| crystal | system | theory | remark | nuclear quadrupole coupling constant C_Q of ¹⁷O [MHz] |
|---|---|---|---|---|
| am-InGaZnO4 | O atom (bonded to 1 In, 1 Ga and 2 Zn; 3.22 Å from the defect) at an O vacancy (charge 0; the missing O was bonded to 2 In and 2 Ga; nearest metals In at 1.6 Å, Ga at 2.0 Å, Ga at 2.4 Å, In at 2.6 Å and Zn at 2.9 Å) | HSE06 on r²SCAN geometries | such values missed their lab check; a learned potential made the glass | 2.42 |